Simulation summary

Within HISS, substitutional Fe on the Ga site complexed with a N vacancy defect in α-gallium nitride (net spin 4 μB at charge 0 and 3 μB at charge -1) is found to have a configuration coordinate displacement ΔQ for the 0/-1 transition of 4.05 amu^½ Å and a ΔR_max between charge states 0 and -1 of 0.46 Å. Substitutional Cl on the O site complexed with substitutional Y on the Zr site in monoclinic zirconia (charge 0, on the O site with 3 Zr at 2.05 to 2.16 Å, atom: Y with 6 O at 2.17 to 2.35 Å and 1 Cl at 2.69 Å, part of the defect) was studied in r²SCAN, where its net Bader charge on Y in the ground state equals 2.22 e. An In atom (bonded to 5 O; 3.44 Å from the defect) at an O vacancy holding two H (charge +2; as one H on metal and a hydroxyl; the missing O was bonded to 1 Ga and 3 Zn; nearest metals Ga at 1.6 Å, Zn at 2.1 Å, Zn at 2.1 Å, Zn at 2.6 Å and In at 3.4 Å) in amorphous In-Ga-Zn oxide (In:Ga:Zn = 1:3:6) was studied in HSE06 on r2SCAN geometries (remark: such values missed their lab check, which had only other elements; a learned potential made the glass), where its quadrupole coupling constant C_Q of ¹¹⁵In equals 159 MHz. Within (RPA+rSE)@PBEsol//r2SCAN+rVV10, the reaction N(surface) + 3 HF(g) → 3 F(surface) + NH3(g) on AlN(0001) slab with F at three per four uppermost Al atoms, after 6.0 N per nm² were each swapped for 3 F (1.00 nm² cell) (remark: not checked against measurements; a rebuilt layer, which a real surface needn't reach; the polar slab has an unscreened field) is found to have an average ΔE of reaction over the coverage range from zero to the present coverage of -4.32 eV. Within rev-vdW-DF2, Ru(Me-amd)2(CO)2 adsorbed on Ru(10-15) precovered with 1.8 Me-amd per nm² (1.69 nm² cell, Me-amd: N,N'-dimethylacetamidinate) (remark: this method missed its lab check on clean surfaces) is found to have an adsorption energy, with more negative values meaning stronger binding of -4.02 eV. Ta on a lattice site in α-germanium (at the measured lattice, charge -1, spin 1, about Td symmetry, nucleus: Ge with 4 Ge at 2.44 to 2.45 Å, 4.03 Å from the atom with the most spin, mean of 12 alike) was studied in PBEsol on HSE06 geometries (remark: the isotropic part lacks core polarization), where its isotropic component of the germanium-73 hyperfine tensor equals -12.9 MHz and its ⁷³Ge dipolar hyperfine constant T (A∥ = a_iso + 2T) equals -0.27 MHz. CaTiO3 (perovskite, 8 f.u. cell, 4 Sr in place of Ca, 4 Hf in place of Ti) (one quasi-random cell, stress-free, space group P1, pseudocubic axes a ≤ b ≤ c) was studied in r2SCAN+rVV10 (remark: not checked against measurements), where its length of lattice vector a equals 3.933 Å, its cell length b equals 3.950 Å, its c lattice parameter equals 3.983 Å and its volume per f.u. equals 61.86 Å3. Within LC-ωPBE-D3(BJ)/SMD//B3LYP-D4 with no outer waters, the aqueous conversion of [Bi(C2H8N2)2(H2O)4]³⁺ (distorted dodecahedral, singlet, ligand bound by 4 amine N) to [Bi(C2H8N2)2(H2O)3]³⁺ (pentagonal bipyramidal, singlet, ligand bound by 4 amine N) (balanced by liquid water; ligand, in any protonation state: ethylenediamine) (remark: not checked against measurements) is found to have a ΔG°(25 °C) of -12.2 kJ/mol. the H-decorated V_N near the interface between Si3N4 and the polar GaN surfaces (1.4 Å into the amorphous Si3N4 from interface 2, the N face, (000-1), of GaN against Si3N4) was studied in HSE06 (remark: one site in one model; a metastable level; the passivant doesn't stay bonded at the defect; this method missed its lab check), where its thermodynamic charge-state transition energy (+1/0) from the valence band top of GaN equals 1.03 eV. The reaction H2O(g) → OH* + H* (dissociative adsorption; OH goes to the In atom and H to the N atom) at two bonded surface atoms (bare In and bare N) on clean InN(11-20) surface (1.40 nm² cell) was studied in r2SCAN+rVV10 (remark: not checked against measurements), where its adsorption energy before reaction, E(adsorbed) − E(separated) equals -1.44 eV and its product energy referenced to the separated reactants equals -1.64 eV. The reaction O-H* + Si2Cl6 + NMe3 → O-Si(SiCl3)Cl2* + NMe3·HCl (first ligand exchange; SiCl3 = trichlorosilyl) on α-cristobalite SiO2(101) with a single-silanol density of 4.9 nm⁻² (1.63 nm² cell) was studied in r2SCAN+rVV10, where its calculated thin-slab Eg including surface states prior to reaction equals 6.71 eV. Within r²SCAN, titanium at the Σ19 (331)[1-10] symmetric tilt grain boundary in face-centered cubic aluminum (substituting on the most open Al site, one solute atom per 0.87 nm²) (remark: this method missed its lab check; may depend on the cell's size) is found to have a dopant or impurity segregation energy, bulk Al substitutional site as zero (negative if trapped) of -0.04 eV. Within r²SCAN, C on a lattice site complexed with a Fe interstitial defect in diamond cubic silicon (net spin 3 μB at charge +1 and 2 μB at charge 0, in a metastable form at charge 0) (remark: the pair isn't bound at some charges; such energies were too low in their lab check) is found to have a photon energy of vertical emission on electron capture at charge +1, if radiative of 0.20 eV, a vertical defect-to-conduction-band transition energy, initial charge 0 of 0.41 eV, a vertical photoluminescence energy for hole capture at charge 0 of 0.36 eV and an E_abs for hole photoemission to the valence band from q = +1 (vertical) of 0.57 eV. One impact of a neutral 50 eV Ar atom on bare (0001) surface of β-Si3N4 in a reconstructed form (incident at 55° from the normal, on a line that passes 0.82 Å from N 0.5 Å below the top and 1.53 Å from Si 1.9 Å below the top, slab at 0 K, at the moment of the greatest force on the projectile) was studied in RPBE on r2SCAN geometries (remark: not checked against measurements; one trajectory, not a mean), where its potential energy with respect to the substrate at rest and the projectile at infinite separation equals 27.02 eV. Within harmonic transition-state theory on optB88-vdW//rev-vdW-DF2, the reaction (CH3)3CNH2* → CH3C(CH2)(CH3)NH2* + H* on Rh(111) precovered with 7.9 CO per nm² (1.01 nm² cell) (remark: the same calculation in rev-vdW-DF2 missed its lab check on clean surfaces' barriers; any barrier to entering the layer is left out; may be too fast, as any rise to the separated fragments isn't counted) is found to have a log₁₀ of the reaction probability per gas-surface collision at 300 °C, without blocking by the layer of 0.0. the reactant complex of the gas-phase abstraction W(CH3)6 + OH → W(CH2)(CH3)5 + H2O (doublet) was studied in ωB97X-D3(BJ), where its entropy change from the isolated reactants at 298 K and 1 bar equals -109.4 J/(mol K), its net charge of the first reactant fragment from Hirshfeld population analysis equals -0.01 e and its sum of atomic spin populations over the first reactant equals 0.03. the reaction Cu(iPr-amd)* → Cu(CH3CH(CH3)NC(CH3)NC(CH3)CH3)* + H* on Al/Cu-terminated θ-CuAl2(101) (iPr-amd: N,N'-diisopropylacetamidinate) was studied in rev-vdW-DF2 (remark: this method missed its lab check), where its forward barrier Ea,fwd, referenced to the adsorbed reactant equals 1.51 eV and its apparent activation energy relative to the gas-phase reactant equals -2.96 eV. Substitutional S on the Si site in 4H-silicon carbide (P63mc, #186) (4H polytype, charge -1, spin 1/2, on the quasi-cubic site of Si, about Cs symmetry, nucleus: C with 1 S at 1.87 Å and 3 Si at 1.88 Å, 3.27 Å from the atom with the most spin) was studied in DD-PBE0 on HSE06 geometries, where its ∫(ρ↑ − ρ↓) dV over the atom's Voronoi cell equals 0.127 electrons. Within LAK on r2SCAN geometries, an In atom (bonded to 6 O; 3.31 Å from the defect) at an O vacancy holding two H (charge 0; as two H on metals; the missing O was bonded to 3 In; nearest metals In at 2.0 Å, In at 2.1 Å, In at 2.2 Å, In at 3.3 Å and Zn at 3.3 Å) in amorphous indium-zinc oxide (5:1 In:Zn) (remark: such values missed their lab check, which had only other elements; a learned potential made the glass) is found to have a quadrupole coupling constant C_Q of ¹¹⁵In of 165 MHz. Within r2SCAN molecular dynamics, the recoil ejection of GaF2 from the surface of reconstructed a-InGaZnO4 surface with OH, further modified with 6.9 HF per nm² (kick along the outward normal to the group GaF2 as a whole, which has 2 Ga-O bonds to the surface and whose Ga lies 1.08 Å below the highest atom, 1.16 nm² cell at 0 K, one trajectory after a recoil of 11.92 eV) (remark: a learned potential made the glass) is found to have an Ek of GaF2 normal to the surface (t = 151.3 fs) of 0.92 eV. B3 (zinc blende) Zn0.67Mg0.33O containing 4.17 at.% substitutional Li (cation-site basis) and 2.08% compensating V_O (O-site basis) (stress-free, one quasi-random Zn30Mg16Li2O47 cell) was studied in r2SCAN+rVV10 (remark: not checked against measurements), where its ΔE vs. wurtzite (B4) equals 33.5 meV per formula unit. Within HISS, substitutional Se on the O site in β-gallium oxide (on the O site with 3 Ga neighbours at a mean 1.91 Å, net spin 1 μB at charge +1 and 0 μB at charge 0) (remark: one charge is never the lowest (negative U); the host also self-traps holes; such values missed their lab check) is found to have a vertical photoluminescence energy for hole capture at charge 0 of 0.94 eV and an E_abs for hole photoemission to the valence band from q = +1 (vertical) of 3.12 eV. Within optB88-vdW on rev-vdW-DF2 geometries, an ordered monolayer of the phosphonic acid C11H25O3P (R-PO(OH)2 → RPO3H* + ½ H2, R = undecyl) on Au(111) (clean surface) (3.92 molecules per nm², 2 per cell) (remark: this kind of calculation missed its lab check; such changes were mostly too negative; noisy by about 0.05 eV; without the herringbone reconstruction) is found to have a work-function modification Δϕ due to the coating of -0.58 eV. Within transition-state theory on r2SCAN+rVV10, the reaction Si-O + NH3 → Si-NH2 + H-O of one molecule with one Si-O bond in TiSi2O6 (amorphous) (at one 1.64 Å bond picked for a low transition state, with the attacked Si bonded to 4 O, and the leaving O to 1 Si and 1 Ti at an angle of 140° to the bond) (remark: not checked against measurements; a learned potential made the glass; other bonds change too; the search is unsure in glasses with a metal; includes the molecule's move from another atom, where it may react more easily; rough, as the saddle's unstable mode wasn't resolved; no tunnelling or back reaction) is found to have a common logarithm of the rate constant in s⁻¹ at T = 400 °C, given a molecule neighboring the bond of 4.3 and a common logarithm of the rate constant in s⁻¹ at T = 900 °C, given a molecule neighboring the bond of 7.6.